Simulation summary

At the r2SCAN+SOC level, a MnP-type SnPd(110) slab (8.3 Å thick layer) (remark: doubtful: it includes the strain energy of another functional's geometry) shows a surface formation energy of 1.16 J/m^2.

According to DFT-r2SCAN, a Bi2PtNi(10-10) slab in No. 164 (11.1 Å thick layer) has a surface formation energy of 0.68 J/m^2.

At the BLYP level, a Mo2Nb(110) slab in No. 139 (11.2 Å thick layer) (remark: doubtful: it includes the strain energy of another functional's geometry) shows a surface formation energy of 2.12 J/m^2.

According to PET-OMAD-S (machine-learned potential), an Y2CaSe4(110) slab in No. 74 (5.8 Å thick layer) has a surface formation energy of 0.41 J/m^2.